Simulation summary

amorphous gallium zinc oxide with an atomic Ga:Zn ratio of 2:1, O atom (bonded to 3 Ga; 2.74 Å from the defect) at an O vacancy (charge 0; the missing O was bonded to 2 Ga and 1 Zn; nearest metals Ga at 1.5 Å, Ga at 1.7 Å, Zn at 2.2 Å, Ga at 3.2 Å and Ga at 3.3 Å); LAK on r2SCAN geometries (remark: such values missed their lab check; a learned potential made the glass); ¹⁷O quadrupole coupling constant (C_Q): 5.10 MHz
amorphous InGaZnO4, O atom (bonded to 2 In and 1 Zn; 3.53 Å from the defect) at an O vacancy (charge 0; the missing O was bonded to 3 In and 1 Ga; nearest metals In at 1.7 Å, In at 2.2 Å, Ga at 2.2 Å, In at 2.3 Å and Ga at 3.5 Å); LAK on r2SCAN geometries (remark: such values missed their lab check; a learned potential made the glass; it may ionize in a larger cell); ¹⁷O quadrupole coupling constant (C_Q): 4.45 MHz
amorphous In-Ga-Zn oxide (In:Ga:Zn = 2:1:1), O atom (bonded to 1 In, 1 Ga and 1 Zn; 3.12 Å from the defect) at an O vacancy holding one H (charge +1; as H on metal; the missing O was bonded to 2 In and 2 Zn; nearest metals Zn at 1.8 Å, Zn at 2.0 Å, In at 2.3 Å, In at 2.6 Å and Ga at 3.4 Å); HSE06 on r2SCAN geometries (remark: such values missed their lab check; a learned potential made the glass); ¹⁷O quadrupole coupling constant (C_Q): 3.66 MHz
amorphous oxide with a metal composition of In:Ga:Zn = 1:2:1, O atom (bonded to 2 Ga and 1 Zn; 3.02 Å from the defect) at an O vacancy (charge +2; the missing O was bonded to 3 Ga; nearest metals Ga at 2.5 Å, Ga at 2.7 Å, Ga at 3.3 Å, Zn at 3.3 Å and Zn at 3.4 Å); HSE06 on r2SCAN geometries (remark: such values missed their lab check; a learned potential made the glass; includes a lasting rearrangement of the glass); ¹⁷O quadrupole coupling constant (C_Q): -6.33 MHz
amorphous oxide with a metal composition of In:Ga:Zn = 4:1:1, O atom (bonded to 3 In; to 4 In without the defect; 1.87 Å from the defect) at an O vacancy (charge +2; the missing O was bonded to 2 In and 1 Ga; nearest metals In at 2.1 Å, In at 2.2 Å, Ga at 2.2 Å, In at 3.2 Å and In at 3.9 Å); r²SCAN (remark: such values missed their lab check; a learned potential made the glass); ¹⁷O quadrupole coupling constant (C_Q): 6.30 MHz; quadrupole asymmetry parameter η: 0.41
amorphous oxide with a metal composition of In:Ga:Zn = 4:2:3, O atom (bonded to 3 In and 1 Zn at 1.95 to 2.25 Å), defect-free quenched configuration #5; r²SCAN (remark: such values missed their lab check; a learned potential made the glass; the sign means little, as η is near 1); ¹⁷O quadrupole coupling constant (C_Q): -1.45 MHz; quadrupole asymmetry parameter η: 0.92
amorphous In2O3, O atom (bonded to 4 In at 2.14 to 2.25 Å), defect-free quenched configuration #3; HSE06 on r2SCAN geometries (remark: such values missed their lab check; a learned potential made the glass); ¹⁷O quadrupole coupling constant (C_Q): 1.92 MHz
amorphous oxide with a metal composition of In:Ga:Zn = 1:1:2, O atom (bonded to 3 In and 1 Ga at 1.88 to 2.36 Å), defect-free quenched configuration #2; LAK on r2SCAN geometries (remark: such values missed their lab check; a learned potential made the glass); ¹⁷O quadrupole coupling constant (C_Q): 1.46 MHz
amorphous indium gallium oxide with an atomic In:Ga ratio of 3:1, O atom (neighbours Ga at 1.86 Å (which has 4 O), In at 2.13 Å (5 O), In at 2.21 Å (5 O); 2.43 Å from the defect) at an O vacancy (charge +2; the missing O was bonded to 3 In and 1 Ga; nearest metals In at 2.2 Å, Ga at 2.3 Å, In at 2.3 Å, In at 2.8 Å and Ga at 3.1 Å); r²SCAN (remark: such values missed their lab check; a learned potential made the glass; the sign means little, as η is near 1); ¹⁷O quadrupole coupling constant (C_Q): -4.55 MHz; quadrupole asymmetry parameter η: 0.97
amorphous oxide with a metal composition of In:Ga:Zn = 5:1:6, O atom (bonded to 2 In and 1 Ga; 2.47 Å from the defect) at an O vacancy holding one H (charge -1; as H on metal; the missing O was bonded to 3 In; nearest metals In at 1.9 Å, In at 2.2 Å, In at 2.4 Å, In at 2.5 Å and Ga at 3.6 Å); r²SCAN (remark: such values missed their lab check; a learned potential made the glass; it may ionize in a larger cell; metals trap two of the electrons, and in HSE06 such forms are almost never as stable as charge +1; includes a lasting rearrangement of the glass); ¹⁷O quadrupole coupling constant (C_Q): 5.18 MHz; quadrupole asymmetry parameter η: 0.37
amorphous oxide with a metal composition of In:Ga:Zn = 1:3:6, O atom (bonded to 1 Ga and 3 Zn; 1.57 Å from the defect) at an O vacancy (charge +2; the missing O was bonded to 1 Ga and 3 Zn; nearest metals Zn at 2.1 Å, Ga at 2.3 Å, Zn at 2.5 Å, Zn at 2.6 Å and Zn at 3.1 Å); LAK on r2SCAN geometries (remark: such values missed their lab check; a learned potential made the glass; includes a lasting rearrangement of the glass); ¹⁷O quadrupole coupling constant (C_Q): 2.72 MHz
amorphous gallium zinc oxide with an atomic Ga:Zn ratio of 1:5, O atom (of a hydroxyl; neighbours Zn at 2.05 Å (which has 4 O), Zn at 2.06 Å (3 O), Zn at 2.22 Å (4 O); H at 0.975 Å; 0.98 Å from the defect) at an O vacancy holding two H (charge +2; as one H on metal and a hydroxyl; the missing O was bonded to 4 Zn; nearest metals Zn at 2.1 Å, Zn at 2.2 Å, Zn at 2.3 Å, Zn at 2.8 Å and Zn at 3.7 Å); LAK on r2SCAN geometries (remark: such values missed their lab check; a learned potential made the glass); ¹⁷O quadrupole coupling constant (C_Q): -5.86 MHz; quadrupole asymmetry parameter η: 0.15